Simulation summary

According to HSE06, BaLaNi2Ru2Ge4 (space group C222) has an E_f of -0.6 eV per atom. According to HSE06, RuAl5 intermetallic (space group I4/mcm) (remark: doubtful: it includes the strain energy of another functional's geometry) has an E_f of -0.4 eV per atom. At the r²SCAN level, La2NiSb (lanthanum nickel antimonide) (space group Amm2) shows an E_f of -0.8 eV per atom. According to HSE06, Ti2Pt intermetallic (space group I4/mmm) has an E_f of -0.8 eV per atom. At the LDA level, SrAg6F8 (space group R-3) (remark: doubtful: it includes the strain energy of another functional's geometry) shows an E_f of -1.8 eV per atom. At the r2SCAN+SOC level, Li2InAlS2Se2 (space group P1) (remark: doubtful: it includes the strain energy of another functional's geometry) shows an E_f of -1.2 eV per atom. At the LDA level, NbW3CN3 (space group Pmm2) shows an E_f of -0.8 eV per atom. At the SG4 level, AuAlS2 (gold aluminum sulfide) (space group I4/mcm) shows an E_f of -0.5 eV per atom. According to SevenNet-0 (machine-learned potential), Al2Si2S5O (space group Cm) has an E_f of -1.0 eV per atom. At the r2SCAN+SOC level, Ta4Pt intermetallic (space group C2/m) (remark: doubtful: it includes the strain energy of another functional's geometry) shows an E_f of -0.2 eV per atom. According to N12, In4N3P (space group Cm) has an E_f of 0.2 eV per atom. At the PET-OMat-S (machine-learned potential) level, Zr3In2Si (zirconium indium silicide) (space group P4/mmm) shows an E_f of -0.4 eV per atom. At the PET-OMAD-S (machine-learned potential) level, NaBaAs (sodium barium arsenide) (space group P-6m2) shows an E_f of -0.7 eV per atom. According to LDA, Ta3NbC2N2 (space group Pmm2) (remark: doubtful: it includes the strain energy of another functional's geometry) has an E_f of -1.0 eV per atom. At the HSE06 level, Ca2AuGa3 (space group Cm) (remark: doubtful: it includes the strain energy of another functional's geometry) shows an E_f of -0.6 eV per atom. At the r2SCAN+D3(BJ)-ATM level, TiNbCN (space group P2_1/m) shows an E_f of -1.3 eV per atom. At the r²SCAN level, Pb5S3Se2 (space group R-3m) shows an E_f of -0.7 eV per atom. According to PET-OMAD-S+D3(BJ) (machine-learned potential), Zn2GeSiAs4 (space group I-4) has an E_f of -0.1 eV per atom. According to MACE-MPA-0 (machine-learned potential), Y2AgC (yttrium silver carbide) (space group R-3m) has an E_f of -0.3 eV per atom. According to TM, TaTiWMo intermetallic (space group F-43m) has an E_f of 0.0 eV per atom. According to PBEsol, tricopper diphosphide (space group P-4m2) has an E_f of 0.0 eV per atom. According to PBEsol, BaGeAs2O8 (space group C2/m) has an E_f of -1.8 eV per atom. According to RPA@r2SCAN, niobium(II) oxide (space group P-6m2) has an E_f of -1.6 eV per atom. Measurements on NbO (Pm-3m) find a formation enthalpy of -98 kcal/mol (298 K). At the MACE-MPA-0 (machine-learned potential) level, TaTiSiC3 (space group P3m1) shows an E_f of -0.1 eV per atom.